DFT results

With r2SCAN, we obtain for Sc6TeSe (Amm2) an average distance from Te to its 8 nearest neighbors of 2.931 Å.